{"compound": "HfGa", "space_group": "P4/mmm", "method": "r2SCAN+rVV10", "ΔE_f [eV per atom]": -0.46}